DFT results

## B4 zinc(II) oxide, Si at the Zn position complexed with N at the O position, charge +1, Cs symmetry, atom: the defect's N, with 1 Si and 3 Zn as neighbours
r²SCAN results
single-atom (Einstein) wavenumber (stiffest axis, with all other atoms held): 809 cm-1
single-atom (Einstein) wavenumber (middle axis, with all other atoms held): 533 cm-1
single-atom (Einstein) wavenumber (softest axis, with all other atoms held): 528 cm-1

## P on Si's site near the interface of SiO2 on Si(001) (model 3), 1.5 Å into the amorphous SiO2 from interface 2, at a site bonded to 4 O, Fermi level at the VBM of Si, against black P and Si
HISS results
remark: one site in one model; includes a wider rearrangement of the stack; not converged with the cell's size; not checked against measurements
formation energy (charge -1): 6.36 eV

## α-gallium(III) nitride, interstitial Li complexed with Sc at the Ga position, charge +1, atom: Li with 3 N at 1.90 to 1.94 Å and 6 Ga at 2.29 to 2.42 Å, part of the defect
r2SCAN ΔSCF results
remark: such values missed their lab check, which had only other elements
core-level Li 1s binding-energy shift (relative to Li on Ga's site at charge -2): 3.68 eV
initial-state part of the Li 1s shift (relative to Li on Ga's site at charge -2): 4.15 eV
final-state (screening) part of the Li 1s shift (relative to Li on Ga's site at charge -2): -0.47 eV

## zinc-blende ZnSe in F-43m, interstitial H next to interstitial H, charge 0, D2d symmetry, local vibrational mode: the 2nd highest of 3, mainly a rattling of the whole H2 molecule, 2-fold degenerate
r²SCAN results
share of the mode's kinetic energy (on one of the defect's two H): 0.49
share of the mode's kinetic energy (on the other of the defect's two H): 0.49

## SiIOH* → OH* + SiI* on Si-terminated tetragonal MoSi2(112)
rev-vdW-DF2 results
remark: this method missed its lab check
activation barrier from the adsorbed reactant: 0.37 eV

## α-aluminum oxide in R-3c, No. 167, La at the Al position complexed with Hf at the Al position, charge +2, spin 1/2, about C1 symmetry, nucleus: La with 11 O at 2.13 to 3.06 Å, part of the defect, 4.13 Å from the atom with the most spin
HSE06 results
remark: the isotropic part lacks core polarization
isotropic ¹³⁹La hyperfine coupling a: 44.9 MHz
axial ¹³⁹La hyperfine coupling b (A∥ = a + 2b): 48.0 MHz

## amorphous In-Ga-Zn oxide (In:Ga:Zn = 3:1:1), O atom (of a hydroxyl; neighbours In at 2.18 Å (which has 6 O), In at 2.21 Å (6 O), In at 2.44 Å (6 O); H at 0.994 Å; 0.99 Å from the defect) at interstitial H (charge +1; as a hydroxyl; nearest metals Zn at 2.2 Å, In at 2.4 Å, In at 2.6 Å, Ga at 2.6 Å and In at 2.9 Å), 1 eV broadening, energy scale calibrated to ZnO's measured peak
r2SCAN with half a core hole results
remark: not checked against measurements; a learned potential made the glass
peak cross-section of the O K-edge absorption (1st of 3 peaks): 0.80 Mb
peak cross-section of the O K-edge absorption (2nd of 3 peaks): 1.41 Mb
peak cross-section of the O K-edge absorption (3rd of 3 peaks): 0.51 Mb

## amorphous oxide with a metal composition of In:Ga:Zn = 1:3:2, O atom (bonded to 2 Ga and 1 Zn; 3.48 Å from the defect) at an O vacancy holding one H (charge +1; as H on metal; the missing O was bonded to 2 Ga and 2 Zn; nearest metals Zn at 1.7 Å, Ga at 1.9 Å, Ga at 2.3 Å, Zn at 2.4 Å and Ga at 3.4 Å)
r²SCAN results
remark: not checked against measurements; a learned potential made the glass; without the cell's charged background, about 0.2 eV higher per unit of positive charge; with the core hole its sign may differ
initial-state O 1s binding-energy shift (relative to its element's mean in the defect-free film): 0.13 eV
initial-state O 1s binding-energy shift (relative to the same atom without the defect): 0.00 eV